DFT results

compound & space group & theory & bulk modulus [GPa] \\
\hline
BaLi$_{2}$Te$_{2}$ & I4/mmm & DFT-PBEsol & 33 \\